A surface N atom (bonded to 2 H and Si, and to Zr of the adsorbate; 0.2 Å above the adsorbate-free surface's top heavy atom) beside the adsorbed product of the step N-H* + Zr(NEtMe)4 → N-Zr(NEtMe)3* + HNEtMe on β-Si3N4(0001) slab terminated by 6.0 NH2 and 6.0 NH per square nanometer of surface (coverage 0.67 per nm²) was studied in r2SCAN ΔSCF on r2SCAN+rVV10 geometries (remark: its lab check passed, but had no case like this; the product may have lower forms), where its N 1s core ionization energy (relative to the vacuum level of the surface with no adsorbate, calibrated using one experimental peak) equals 402.50 eV, its N 1s core-level shift with respect to the substrate line equals 2.08 eV, its N 1s BE shift from the substrate line (initial-state part only) equals 1.39 eV and its final-state (screening) contribution to the N 1s binding energy shift from the substrate line equals 0.69 eV.
Zr diffusion in fcc Al (bulk) was studied in DFT-r2SCAN (remark: this method missed its lab check), where its energy barrier for migration of the pair formed by Zr on an Al site and an Al vacancy equals 1.31 eV.
the gas-phase dissociative ionization e⁻ + CrO2H(OiPr) → Cr(O)H(OiPr) + O⁺ + 2 e⁻ was studied in CCSD(T)//ωB97X-D3(BJ) (remark: not checked against measurements; some of this molecule's thresholds have a large triples correction), where its thermochemical threshold at 0 K equals 18.76 eV.
Within rev-vdW-DF2//r2SCAN+rVV10, the etch reaction ZrF4(s) + 4 HNMe2(g) → Zr(NMe2)4(g) + 4 HF(g) of bulk ZrF4 [C2/c] (remark: only r2SCAN+rVV10 has a lab check's verdict) is found to have an overall reaction energy per atom removed of 6.59 eV.
interstitial Cu near the interface of SiO2 on Si(001) (model 2) (2.7 Å into the Si from interface 1, bonded to 1 O + 6 Si at charge +1, bonded to 1 O + 1 Si at charge -1) was studied in HISS (remark: one site in one model; includes a wider rearrangement of the stack; its depth differs with its charge), where its U_eff = E(q+1) + E(q−1) − 2E(q) at q = 0 equals -0.58 eV.
Within DFT-HSE06, Os replacing Ti in rutile (TiO2) (charge 0, spin 1, about D2h symmetry, nucleus: O with 3 Ti at 1.90 to 1.99 Å, 5.39 Å from the atom with the most spin, mean of 4 alike) (remark: the sign means little, as η is near 1) is found to have a CQ(¹⁷O) of 1.71 MHz and an asymmetry of the EFG tensor of 0.94.
Within DFT-r2SCAN, one impact of a neutral 25 eV Xe atom on p(2×2)-reconstructed Si(100) (initially bare, buckled dimers) after an uptake of 10.2 Cl atoms nm⁻² (incident along the normal, aimed at a point 0.1 Å from the highest Si atom, on a line that passes 1.85 Å from Cl 1.0 Å above the top and 0.10 Å from Si at the top, slab at 0 K) (remark: not checked against measurements; one trajectory, not a mean) is found to have a lasting change in total energy on going from the undisturbed target and free incident particle to the relaxed target plus any departed particles at rest of 3.02 eV.
a single Bi adatom on monolayer MoTe2 was studied in rev-vdW-DF2 (remark: the same calculation in r2SCAN+rVV10 missed its lab check on barriers; a closer site of lower spin may have been missed), where its Ed (hopping, easiest direction) equals 0.068 eV.
Within ωB97M-V//ωB97X-D3(BJ), the gas-phase dissociation AsH(NEtMe)2⁻ → AsH(NEtMe) + NEtMe⁻ (remark: not checked against measurements; the ion is at best metastable) is found to have a ΔE of dissociation at 0 K of 1.14 eV.
Within DFT-r2SCAN, an O atom (bonded to 2 In and 2 Ga; 2.90 Å from the defect) at interstitial H (charge -1; as H on metal; nearest metals Ga at 1.7 Å, In at 1.9 Å, Ga at 3.1 Å, Ga at 3.2 Å and In at 3.2 Å) in amorphous In-Ga oxide (In:Ga = 1:2) (remark: such values missed their lab check; a learned potential made the glass; usually not the lowest form at this charge; includes a lasting rearrangement of the glass) is found to have an oxygen-17 quadrupolar coupling C_Q of -2.80 MHz and an asymmetry ηQ of the quadrupole coupling tensor of 0.78.
Within ωB97M-V/SMD//B3LYP-D4, the aqueous cleavage of the Si-N bond of Si(NHSiH3)2F-NHSiH3 (a cluster model of silicon nitride) by HF with H3PO4 (3 further explicit waters, etchant at 1 mol/L, its parts already together, associative path) (remark: this method missed its lab check; another of the molecules may react from a side branch more easily; rough, as its top isn't a saddle; ωB97M-V's Si-N barriers are far below those from measured etch rates) is found to have an electronic part (gas phase) of the Gibbs activation barrier at 25 °C of -61.8 kJ mol⁻¹, a ZPE correction to the activation free energy at 25 °C of 10.5 kJ mol⁻¹, a thermal enthalpy term ΔH‡_therm of the Gibbs energy of activation at 25 °C of -0.4 kJ mol⁻¹ and an activation entropy term −TΔS‡ at 25 °C of 57.0 kJ mol⁻¹.
Within r2SCAN+rVV10, (Ca, Nb)-codoped t-ZrO2 (P42/nmc) with dopants on 6.25% and 12.5% of cation sites, respectively (stress-free, one quasi-random Zr26Nb4Ca2O64 cell) is found to have a Nb effective coordination number of 5.2, a mean bond distance of Nb to its bonded neighbours of 1.974 Å, a Zr effective coordination number of 6.4, a mean bond distance of Zr to its bonded neighbours of 2.143 Å, a Ca effective coordination number of 7.6 and a mean bond distance of Ca to its bonded neighbours of 2.340 Å.
An F atom (bonded to 3 Ta of the surface) of reacted SiF4 (split into F3Si (on Ta) and F (on Ta)) on clean (110) surface of tantalum (coverage 0.81 per nm²) was studied in r2SCAN ΔSCF on r2SCAN+rVV10 geometries (remark: not checked against measurements; other products may be lower), where its F 1s binding energy shift relative to F bonded to Si in gas-phase SiF4 (work function of the adsorbate-free surface added) equals -4.29 eV, its F 1s BE shift, initial-state part (adsorbate-free surface WF added, reference: F bonded to Si in gas-phase SiF4) equals 0.34 eV and its F 1s BE shift due to final-state effects, referenced to F bound to Si in SiF4 vapor (WF of the adsorbate-free surface added to the BE) equals -4.63 eV.
Within RPBE//r2SCAN+rVV10, the reaction 1/2 O2(g) → O(surface) on initially bare 4H-SiC(11-20) after adsorption of 22.4 O per nm² (1.07 nm² cell) (remark: r2SCAN+rVV10 missed its lab check on metals; a lower structure may exist; a rebuilt layer, which a real surface needn't reach) is found to have a mean ΔE_rxn from zero up to this coverage of -3.05 eV and an interval-averaged reaction energy (coverage from 14.9/nm² to the current coverage) of -2.39 eV.
A Ga atom (bonded to 4 O; 3.67 Å from the defect) at an O vacancy (charge +2; the missing O was bonded to 1 Ga and 3 Zn; nearest metals Zn at 2.2 Å, Ga at 2.3 Å, Zn at 2.5 Å, Zn at 2.6 Å and Ga at 3.1 Å) in amorphous InGaZnO_x (In/Ga/Zn molar ratio 1/3/6) was studied in DFT-r2SCAN (remark: such values missed their lab check; a learned potential made the glass; includes a lasting rearrangement of the glass), where its ⁷¹Ga NMR quadrupolar coupling parameter C_Q equals 12.5 MHz and its asymmetry ηQ of the quadrupole coupling tensor equals 0.73.
aluminum vacancy (V_Al) in the vicinity of the Al2O3/Al0.25Ga0.75N(0001) interface (4.1 Å into the Al0.25Ga0.75N from interface 2, the N face, (000-1), of Al0.25Ga0.75N against Al2O3, at a site bonded to 4 N) was studied in DFT-HSE06 (remark: one site in one model; a broken-symmetry spin state; this method missed its lab check), where its U_eff = E(q+1) + E(q−1) − 2E(q) at q = 0 equals 0.61 eV.